{"compound": "AuCuF4", "space_group": "C2/m", "method": "r²SCAN+D3(BJ)", "remark": "doubtful: two programs disagree under rVV10", "average nearest-neighbor distance ⟨dNN⟩ [angstrom]": 1.924, "Au–neighbour distance averaged over the 4 closest atoms [angstrom]": 2.098, "Cu–neighbour distance averaged over the 4 closest atoms [angstrom]": 1.890}
{"compound": "CaSi2", "space_group": "P6/mmm", "system": "in the unit cell of BaSi2", "method": "PBEsol", "average nearest-neighbor distance ⟨dNN⟩ [angstrom]": 2.721, "Ca-site bond length averaged over the 12 nearest neighbours [angstrom]": 3.440}
{"compound": "AsIn3P3Sb", "space_group": "Amm2", "system": "in the unit cell of In3GaP3As", "method": "r2SCAN", "average nearest-neighbor distance ⟨dNN⟩ [angstrom]": 2.540, "Sb-site bond length averaged over the 4 nearest neighbours [angstrom]": 2.658}
{"compound": "CuSiO3", "space_group": "Pmma", "system": "+1% biaxial strain in the (001) plane, other dimensions held", "method": "r²SCAN+D3(BJ)", "remark": "not the ground state", "average nearest-neighbor distance ⟨dNN⟩ [angstrom]": 1.686, "minimum distance from O to its nearest neighbors [angstrom]": 1.616, "first-shell O bond distance (max.) [angstrom]": 1.666}
{"compound": "Cl6CrCsNa", "space_group": "P312", "system": "in the unit cell of CsNaMoCl6", "method": "r2SCAN", "average nearest-neighbor distance ⟨dNN⟩ [angstrom]": 2.503, "Cr-site bond length averaged over the 6 nearest neighbours [angstrom]": 2.313}
{"compound": "OZn", "space_group": "F-43m", "system": "(110) biaxial strain, ε∥ = +1.6%, ε⊥ = 0", "method": "r2SCAN", "average nearest-neighbor distance ⟨dNN⟩ [angstrom]": 1.996, "minimum distance from Zn to its nearest neighbors [angstrom]": 1.996, "first-shell Zn bond distance (max.) [angstrom]": 1.999}
{"compound": "BGaTa2", "space_group": "R3m", "system": "in the unit cell of Ta2GaC", "method": "r2SCAN", "average nearest-neighbor distance ⟨dNN⟩ [angstrom]": 2.338, "B-site bond length averaged over the 6 nearest neighbours [angstrom]": 2.190}
{"compound": "Ti2WPt", "space_group": "Fm-3m", "system": "on the lattice of Ti2WCu", "method": "r2SCAN", "average nearest-neighbor distance ⟨dNN⟩ [angstrom]": 2.689, "Pt-site bond length averaged over the 8 nearest neighbours [angstrom]": 2.689}
{"compound": "TiP-type AsZr", "system": "shear strain of +3.6% between the [11-20] and [0001] directions", "method": "r2SCAN", "average nearest-neighbor distance ⟨dNN⟩ [angstrom]": 2.670, "minimum distance from Zr to its nearest neighbors [angstrom]": 2.642, "first-shell Zr bond distance (max.) [angstrom]": 2.851}
{"compound": "Sr2Au2ZnSi5", "space_group": "Amm2", "system": "+1% uniaxial strain along [100], other dimensions held", "method": "r2SCAN", "average nearest-neighbor distance ⟨dNN⟩ [angstrom]": 2.682, "minimum distance from Zn to its nearest neighbors [angstrom]": 2.604, "first-shell Zn bond distance (max.) [angstrom]": 2.626}
{"compound": "Ca3WO6", "space_group": "P21/c", "system": "+1.5% shear strain between [100] and [010]", "method": "r2SCAN", "average nearest-neighbor distance ⟨dNN⟩ [angstrom]": 2.037, "minimum distance from Ca to its nearest neighbors [angstrom]": 2.251, "first-shell Ca bond distance (max.) [angstrom]": 2.764}
{"compound": "Mg3Mn3Se4Te2", "space_group": "P3m1", "system": "in the unit cell of Mg3Zn3Se4Te2", "method": "r2SCAN", "average nearest-neighbor distance ⟨dNN⟩ [angstrom]": 2.542, "Mn-site bond length averaged over the 4 nearest neighbours [angstrom]": 2.595}